First-principles data

A surface O atom (bonded to H and Si, and to Mg of the adsorbate; 0.2 Å below the adsorbate-free surface's top heavy atom) beside the adsorbed product of the step O-H* + O-Mg(C5H5)* → (O)2Mg* + CpH (earlier: MgCp2 binds at O-H and loses Cp as CpH) on a-SiO2 with OH coverage of 4.1 nm⁻² (0.69 nm⁻² coverage) was studied in PBEsol ΔSCF on r2SCAN+rVV10 geometries (remark: its lab check passed, but had no case like this; one small patch, and a learned potential made the glass; the surface is metastable, as it has a lower form; the product may have lower forms), where its O 1s core ionization energy (relative to the vacuum level of the surface with no adsorbate, calibrated using one experimental peak) equals 539.81 eV and its O 1s binding energy shift relative to the substrate peak equals 1.65 eV.